Computed values

1. orthorhombic MgThSe3 [Cmcm, orthorhombic]: DFT (r2SCAN) distance to the next valence band 0.53 eV
2. KNaHfCl6 [P-31c]: r2SCAN+rVV10 shifted to the HSE06 gap refractive index at long wavelengths 1.68, electronic permittivity 2.83, refractive index at 589 nm 1.71, birefringence at long wavelengths 0.003, birefringence at 589 nm 0.002, Abbe number 34